Calculated properties

At the LDA level, ordered Si0.5Ge0.5 in Fmmm, No. 69 shows a volume of 22 Å³ per atom.
At the HSE level, Al substituting for Zn in Nb2CuZn3 in P63/mmc (1 in 18) shows a density of states within about 0.4 eV of the Fermi level of 0.608 states/eV per atom.
At the GGA-PBEsol level, ordered Mg0.8Zn0.2Y (101) in P4/mmm, No. 123 (10.8 Å film) shows a density of states within about 0.2 eV of the Fermi level of 1.206 states/eV per atom.
At the r²SCAN level, Al6Cu in I4/mmm, No. 139 shows a density of states within about 0.4 eV of the Fermi level of 0.325 states/eV per atom.
According to GGA-PBEsol, P substituting for Ge (site 1 of 11) in SnGe11 in Pm (1 in 44) (remark: doubtful) has a substitution energy of 0.4 eV.
At the GGA-PBEsol level, AlCo4Ti5 (101) in P4/mmm, No. 123 (5.7 Å film) shows a density of states within about 0.2 eV of the Fermi level of 1.182 states/eV per atom, a spin polarisation near the Fermi level of 7.87 % and a largest spin moment on one atom of 0.504 μB.
According to B3PW91, O substituting for Cl (O(Cl)) in Ba2NCl in R-3m, No. 166 (25% O) (remark: doubtful: differences from other cells or methods may come from unequal k-meshes, smearings or other settings) has a largest spin moment on one atom of 0.570 μB.
At the r2SCAN+rVV10 level, a neutral Se vacancy (V(Se)) in Pb4S2SeTe in Pm, No. 6 (32-atom cell, from the pure elements) shows a defect formation energy of 2.7 eV.
According to HISS+SOC, Ga2Au4Y3 (001) in C2/m, No. 12 (7.7 Å film) (remark: doubtful: it includes the strain energy of another functional's geometry) has a surface energy of 1.2 J/m².
According to GGA-PBEsol, a neutral Hf vacancy (V(Hf)) in ordered Hf0.25Zr0.75O2 in I-42m, No. 121 (48-atom cell) has a net spin moment of the cell of 4 μB and a largest spin moment on one atom of 0.585 μB.
At the r²SCAN level, ordered Ba0.75Sr0.25 (11-20) in P-6m2, No. 187 (8.6 Å film) (remark: doubtful) shows a density of states within about 0.2 eV of the Fermi level of 1.444 states/eV per atom.
According to HSE, Co substituting for Pt (Co(Pt)) (site 2 of 4) in Pt7HfCa2P3 in F222, No. 22 (1 in 14) has a substitution energy of 1.8 eV.